First-principles data

r2SCAN with HSE06 band edges predicts that a lead vacancy defect in trigonal PbAs2O6 in P-31m (at the allowed chemical potentials that minimize its formation energy) has a defect formation energy of the -2 charge state for EF at the valence band edge of 4.40 eV.